DFT results

Task: estimate the r2SCAN+rVV10 result for tetrakis(dimethylamido)hafnium adsorbed on a full inhibitor layer of methanesulfonic acid (bound by MeSO3H + NH2* → CH3SO3* + NH3; 3.4 per nm²), less one molecule per cell, on amorphous Si3N4 with surface densities of 4.3 NH2 and 4.3 NH per nm² (1.16 nm² surface unit cell) (remark: one patch of a glass that a learned potential made; the slab has a lower form).
Answer: closest Hf···O contact, Hf of the molecule to O of an inhibitor 2.48 Å, h(Hf) of the precursor above the uppermost heavy atom of the unperturbed layer 1.4 Å and net Bader charge of the adsorbed molecule 0.02 e

Q: What does r2SCAN+rVV10 give for tetrakis(dimethylamido)hafnium adsorbed on a full inhibitor layer of acetic acid (bound by AcOH + OH* → C2H3O2* + H2O; 3.9 per nm²) on non-crystalline Ta2O5 with 4.7 surface OH groups per square nanometer (1.27 nm² surface unit cell) (remark: one patch of a glass that a learned potential made; the slab has a lower form)?
A: The closest Hf···O contact, Hf of the molecule to O of an inhibitor is 2.29 Å, the h(Hf) of the precursor above the uppermost heavy atom of the unperturbed layer is -0.2 Å and the net Bader charge of the adsorbed molecule is 0.04 e.

Q: What does r2SCAN+rVV10 give for tetrakis(dimethylamido)hafnium adsorbed on a full inhibitor layer of methanesulfonic acid (bound by MeSO3H + OH* → CH3SO3* + H2O; 3.4 per nm²), less one molecule per cell, on amorphous SiO2 with 4.1 OH per nm² (1.45 nm² cell) (remark: one patch of a glass that a learned potential made; the slab has a lower form)?
A: The closest Hf···O contact, Hf of the molecule to O of an inhibitor is 2.54 Å, the h(Hf) of the precursor above the uppermost heavy atom of the unperturbed layer is 0.9 Å and the net Bader charge of the adsorbed molecule is 0.04 e.

Task: estimate the r2SCAN+rVV10 result for HfCl4 adsorbed on a full inhibitor layer of ethanol (bound by EtOH + OH* → C2H5O* + H2O; 5.4 per nm²), less one molecule per cell, on amorphous Al2O3 with 7.2 OH per nm² (1.11 nm² cell) (remark: one patch of a glass that a learned potential made; the slab has a lower form).
Answer: closest Hf···O contact, Hf of the molecule to O of an inhibitor 2.18 Å, h(Hf) of the precursor above the uppermost heavy atom of the unperturbed layer 0.0 Å and net Bader charge of the adsorbed molecule -0.09 e

Q: What does r2SCAN+rVV10 give for tetrakis(dimethylamido)hafnium adsorbed on a full inhibitor layer of ethanol (bound by EtOH → C2H5O* + ½ H2; 4.2 per nm²), less one molecule per cell, on clean (111) facet of Pt (1.67 nm² surface unit cell)?
A: The closest Hf···O contact, Hf of the molecule to O of an inhibitor is 2.24 Å, the h(Hf) of the precursor above the uppermost heavy atom of the unperturbed layer is 1.5 Å and the net Bader charge of the adsorbed molecule is 0.71 e.

Q: What does r2SCAN+rVV10 give for HfCl4 adsorbed on a full inhibitor layer of trimethoxy(phenyl)silane (bound by SiPh(OMe)3 + H* → SiC8H11O2* + CH4O; 2.5 per nm²) on non-crystalline HfO2 with 6.7 surface OH groups per square nanometer (1.19 nm² surface unit cell) (remark: one patch of a glass that a learned potential made)?
A: The closest Hf···O contact, Hf of the molecule to O of an inhibitor is 2.30 Å, the h(Hf) of the precursor above the uppermost heavy atom of the unperturbed layer is -0.4 Å and the net Bader charge of the adsorbed molecule is -0.08 e.

Q: What does r2SCAN+rVV10 give for HfCl4 adsorbed on a full inhibitor layer of butylphosphonic acid (bound by BuPO3H2 → PC4H10O3* + H*; 3.8 per nm²) on clean C54-TiSi2(001) surface (1.57 nm² surface unit cell) (remark: the slab has a lower form)?
A: The closest Hf···O contact, Hf of the molecule to O of an inhibitor is 2.13 Å, the h(Hf) of the precursor above the uppermost heavy atom of the unperturbed layer is -2.1 Å and the net Bader charge of the adsorbed molecule is -0.07 e.